## TaAs (I41md), free-standing 2.34 nm thick (001) film, 16 atomic layers, unlike faces with the top one Ta-terminated, 300 K, current along the less conductive in-plane <100> axis
RPBE on rescaled r²SCAN geometries results
remark: not checked against measurements; a lower magnetic state may have been missed; the relaxation wasn't fully converged
ballistic electrical conductance per unit width with a rigid -0.2 eV shift of the Fermi level: 10.0 G₀/nm
ballistic electrical conductance per unit width with a rigid -0.1 eV shift of the Fermi level: 8.25 G₀/nm
ballistic electrical conductance per unit width with a rigid +0.1 eV shift of the Fermi level: 4.90 G₀/nm
ballistic electrical conductance per unit width with a rigid +0.2 eV shift of the Fermi level: 4.32 G₀/nm

## amorphous SiO$_{2}$ after drying, with 1.4 free OH/nm² and exposed, strained Si centers, Si atom (bonded to H and 3 N) of intact adsorbed SiH(NMe2)3, coverage = 0.69/nm2
r²SCAN ΔSCF on r²SCAN+rVV10 geometries results
remark: not checked against measurements; one small patch, and a learned potential made the glass; the surface is metastable, as it has a lower form; at best metastable, as a reacted form is lower
Si 2p3/2 XPS binding-energy shift relative to Si bonded to H and 3 N in SiH(NMe2)3 vapour: 1.36 eV
initial-state part of the Si 2p3/2 shift (relative to Si bonded to H and 3 N in gaseous SiH(NMe2)3): 2.11 eV
final-state (screening) part of the Si 2p3/2 shift (relative to Si bonded to H and 3 N in gaseous SiH(NMe2)3): -0.75 eV

## bixbyite-structure In$_{2}$O$_{3}$(111) surface hydroxylated with 3.4 bridge-bonded OH per nm², reaction O-InMe2* + OH → O-InMe(OH)* + Me (ligand's substitution by a radical; following O-H* + InMe3 → O-InMe2* + CH4; the grafted In is bonded to one O and one OH of the surface), lateral cell area of 1.78 nm²
transition-state theory on RPBE//r²SCAN+rVV10 results
remark: not checked against measurements; a barrierless path may exist; a lower path may exist; the surface has already gained unpaired spins
lg(k/s⁻¹), adsorbed state → TS, at 100 °C: 11.6
lg(k/s⁻¹), adsorbed state → TS, at 200 °C: 11.9
lg(k/s⁻¹), adsorbed state → TS, at 300 °C: 12.0
lg(k/s⁻¹), adsorbed state → TS, at 400 °C: 12.1

## InAlP2 (P-4m2) with C on 12.5% of the In sites (1.4×10²¹ cm⁻³), ordered alloy, periodic array of neutral dopants, at the undoped r2SCAN lattice, site symmetry m, no spin-orbit coupling
LAK on r²SCAN geometries results
remark: not checked against measurements; another form is close in energy, and other methods may prefer it; other states lie between the host-like edges
calculated energy gap change due to doping, between the band edges of host character: -0.079 eV

## gas-phase ligand exchange ScCp2Cl + GeH4 → ScHCp2 + GeH3Cl
PBE0-D3(BJ)//ωB97X-D3(BJ) results
remark: not checked against measurements
298 K reaction enthalpy: 150.7 kJ/mol

## Si2CN4 (Aea2), interstitial Mo
r²SCAN with HSE06 band edges results
remark: a lower state may be missing; less sure for a partly filled d or f shell; an unsure finite-size correction; the carriers may be the host's own; a charge may not be stable; the host's gap may be too narrow
transition level ε(-3/-2) measured from the VBM: 5.23 eV
transition level ε(-3/-2) measured down from the CBM: 0.54 eV

## corundum (alumina), Pd at the Al position, charge -1, spin 1, about C3 symmetry, nucleus: Al with 6 O at 1.79 to 2.01 Å, 3.22 Å from the atom with the most spin, mean of 3 alike
DFT-HSE06 results
remark: the isotropic part lacks core polarization
²⁷Al isotropic hyperfine coupling constant: -1.60 MHz
b(²⁷Al) = (A$_{∥}$ − A$_{iso}$)/2: 0.45 MHz

## bare AlN(10-10), ordered monolayer of the phosphonic acid C11H25O3P (R-PO(OH)2 → RPO3H* + H*, R = undecyl, H* on a surface anion), 3.24 molecules per nm², 1 per cell
r²SCAN+rVV10 on rev-vdW-DF2 geometries results
remark: not checked against measurements; protons moved, so the layer isn't quite the equation's product
per-molecule reaction energy ΔE$_{r}$ (from the uncoated surface and gaseous reactant, ΔE$_{r}$ < 0 favorable): -7.70 eV

## iridium at the [1$\bar{1}$0] tilt Σ3 (112) symmetric coincidence-site-lattice grain boundary in BCC Mo, solute at the Mo site with the most free volume, 1 atom per 0.73 nm²
DFT-r2SCAN results
remark: this method missed its lab check
energy of the segregated solute minus that of the solute on a substitutional site in bulk Mo: -0.56 eV

## hexagonal gallium nitride, Mn at the Ga position complexed with Zn at the Ga position, charge -1, spin 2, about Cs symmetry, nucleus: Ga with 4 N at 1.92 to 1.95 Å, 3.2 Å from the atom with the most spin, mean of 2 alike
PBEsol on HSE06 geometries results
⁶⁹Ga nuclear quadrupole coupling eQV_zz/h: -3.86 MHz
N↑ − N↓ in the atom's Voronoi cell: 0.015 electrons

## Hf$_{0.25}$Zr$_{0.75}$O$_{2}$ in the tetragonal P42/nmc phase with 3.12% silicon substitution on the cation sublattice, zero pressure, one Zr$_{24}$Hf$_{7}$SiO$_{64}$ SQS
r²SCAN+rVV10 results
density ρ: 6.999 g/cm³
effective polar optical phonon frequency: 210 cm-1

## In-Zn-O in the amorphous phase (In:Zn at. ratio 1:2), O atom (bonded to 4 Zn; to 1 In and 3 Zn without the defect; 3.13 Å from the defect) at an O vacancy (charge +2; the missing O was bonded to 2 In and 2 Zn; nearest metals In at 2.4 Å, Zn at 2.5 Å, Zn at 2.7 Å, In at 2.8 Å and Zn at 2.9 Å)
DFT-r2SCAN results
remark: not checked against measurements; a learned potential made the glass; includes a lasting rearrangement of the glass; without the cell's charged background, about 0.2 eV higher per unit of positive charge; with the core hole its sign may differ
O 1s XPS binding energy shift (initial-state approximation) referenced to the mean of all O sites in the defect-free film: 0.48 eV
O 1s binding energy shift in the initial-state approximation, relative to the same atom without the defect: 0.07 eV

## interstitial O near the Al$_{2}$O$_{3}$/Ga-terminated GaAs(001) interface, 0.7 Å into the GaAs from interface 2, the lower cation-terminated (001) face of GaAs against Al2O3, bonded to 4 Al at charge 0, bonded to 2 Al at charge -2, Fermi level at the VBM of GaAs, against O2 molecules
DFT-HSE06 results
remark: one site in one model; the defect moves or rebonds away from this site; not checked against measurements
formation energy of the defect with charge q = 0: -1.62 eV

## bare iridium (111) substrate, band of the symmetric Ta-Cl stretch of Cl bonded to Ir and Ta (one mode per cell) at the reacting site after the step TaCl5 → TaCl4* + Cl*, A$_{cell}$ = 1.0 nm²
DFT-PBEsol results
remark: not checked against measurements; the product may have lower forms
IR intensity per cell with the field normal to the surface: 0.7 km/mol

## InAlP$_{2}$ in space group P-4m2 doped to 6.8×10²⁰ cm⁻³ with Se on the P sublattice (3.12% of sites), neutral dopants arranged periodically in an ordered alloy, fixed undoped r2SCAN cell, without spin-orbit interaction
TASK on r²SCAN geometries results
remark: not checked against measurements
VBM shift upon doping, with host-core alignment: -0.058 eV
Bloch spectral weight of the VB edge: 99 %
Se character of the VBM: 1.4 %
doping-induced conduction band edge shift (aligned at the host cores): -0.072 eV
retained spectral weight at the conduction band minimum (CBM): 95 %
selenium character of the conduction band edge: 2.0 %

## In-Zn-O in the amorphous phase (In:Zn at. ratio 1:3), O atom (neighbours Zn at 1.87 Å (which has 4 O), Zn at 1.88 Å (4 O), Zn at 1.93 Å (4 O); 2.94 Å from the defect) at an O vacancy (charge 0; the missing O was bonded to 2 In and 1 Zn; nearest metals In at 2.0 Å, In at 2.1 Å, Zn at 2.6 Å, Zn at 2.8 Å and Zn at 3.4 Å)
HSE06 on r²SCAN geometries results
remark: such values missed their lab check; a learned potential made the glass; it may ionize in a larger cell
¹⁷O quadrupolar coupling constant C_Q: 3.71 MHz
asymmetry parameter of the nuclear quadrupole interaction: 0.74

## h-BN (P63/mmc), O on N's site next to Si on B's site, at the measured lattice, charge -1, spin 1/2, about C1 symmetry, nucleus: B with 3 N at 1.43 to 1.47 Å, 2.87 Å from the atom with the most spin
PBEsol on HSE06 geometries results
remark: this charge is never the stable one
isotropic component of the boron-11 hyperfine interaction: 7.65 MHz
axial part b of the boron-11 hyperfine tensor (where A∥ = a + 2b): 0.68 MHz
¹¹B quadrupolar coupling constant C$_{Q}$: 3.35 MHz
N↑ − N↓ in the atom's Voronoi cell: 0.007 electrons

## cluster of 6 Nb atoms on pristine, unpassivated wurtzite ZnO(10$\bar{1}$0), lowest-energy geometry found, no chemical reaction with the support
r²SCAN+rVV10 results
remark: this method missed its lab check; a larger cell may hold a lower, longer shape; rests on an intact structure that is metastable against reacting with the surface; the flat form isn't level
−E$_{form}$ per atom of the adsorbed cluster, relative to isolated adatoms (positive = stable): 1.58 eV
detachment energy of one atom to an isolated adatom: 2.22 eV
E$_{f}$/atom, referenced to the bulk metal: 1.75 eV
cohesive energy per atom of the adsorbed cluster, including its bonding to the surface, vs. free atoms (positive = bound): 5.01 eV
reaction energy for dissociation into adsorbed fragments of 4 and 2 atoms: 1.78 eV
reaction energy for dissociation into adsorbed fragments of 3 and 3 atoms: 1.56 eV

## antipolar orthorhombic (Pbca) ZrO2 with Ca on 6.25% of the cation sites and Nb on 12.5% of the cation sites, stress-free, one quasi-random Zr26Nb4Ca2O64 cell
r²SCAN+rVV10 results
remark: not checked against measurements
total energy difference with respect to the polar Pca2_1 polymorph: -10.6 meV per formula unit

## monoclinic HfO2(001) on amorphous SiO2, added Y atom (bonded to 6 O at 2.06 to 2.87 Å; 0.9 Å into the monoclinic HfO2 from the interface) at Y on Hf's site (charge -1; 0.9 Å into the monoclinic HfO2 from the interface) in a stack
DFT-HSE06 results
remark: one small model of the interface
IAO partial charge on Y in the ground state: 1.32 e

## thermal ALD of CuAl on Al/Cu-terminated η2-CuAl(001) (axes b < c < a) from [Cu(iPr-amd)]2, then Al(C2H5)3, doses: 10 Pa for 2 s then 100 Pa for 10 s, with 5 s purges, iPr-amd: N,N'-diisopropylacetamidinate
a mean-field microkinetic model on optB88-vdW//rev-vdW-DF2 (worse than guessing on published processes) results
remark: this model missed its lab check; growth from the precursor alone may be false; the precursor already loosens a ligand as it lands; the model has no sink for the precursor's carbon, so any that stays limits growth; the cycles deposit an excess of the co-reactant's metal, off the film's composition, with solid C favoured; the co-reactant alone keeps depositing its own metal
net Al deposition per ALD cycle at 400 °C: 85 atoms/nm²
net Cu deposition per ALD cycle at 400 °C: 1.7 atoms/nm²

## TiB$_{2}$ (titanium diboride) (P6/mmm, No. 191), La at the Ti position, chemical potentials bounded by the elemental phases or spontaneous vacancy formation, competing compounds not considered
DFT-r2SCAN results
remark: not checked against measurements; may not be converged with the cell's size
defect formation energy of dissolved La, Ti-rich chemical potentials, bulk La reference: 7.57 eV
defect formation energy of dissolved La, B-rich chemical potentials, bulk La reference: 4.21 eV

## one Pb atom on free-standing monolayer 1T-TiS2 with two S vacancies, one in each face and as close as they can be
rev-vdW-DF2 on r²SCAN+rVV10 geometries results
remark: not checked against measurements; the empty opening is metastable
through-sheet diffusion barrier from where the atom lands: 1.40 eV

## bare (001) surface of monoclinic HfO$_{2}$, surface O atom (bonded to 2 Hf, and to Si of the adsorbate; 0.1 Å above the adsorbate-free surface's top heavy atom) beside reacted Si(OEt)4 (split into C6H15O3Si (on Hf and O) and C2H5O (on Hf)), coverage = 0.95/nm2
r²SCAN+rVV10 results
remark: the surface is metastable, as it has a lower form; other products may be lower
d$_{min}$(O–Hf): 2.07 angstrom
longest O–Hf bond: 2.60 angstrom
oxygen–silicon bond distance to the adsorbate: 1.59 angstrom